First-principles data

We ran r2SCAN on Ag2ZnGa5 in C2/m and found that its Im ε_inter at ħω = 3 eV is 9.5 and its Im ε_inter at ħω = 5 eV is 2.7. We ran r2SCAN on Sc2ZrNi2 in P4/mbm and found that its Im ε_inter at ħω = 3 eV is 15 and its Im ε_inter at ħω = 5 eV is 6.7. When Y2ZnSi3 in Imm2 is calculated with r2SCAN, the Im ε_inter at ħω = 3 eV is 14 and the Im ε_inter at ħω = 5 eV is 8.9. When Ta2NiRh in P4mm is calculated with r2SCAN, the Im ε_inter at ħω = 3 eV is 19 and the Im ε_inter at ħω = 5 eV is 12.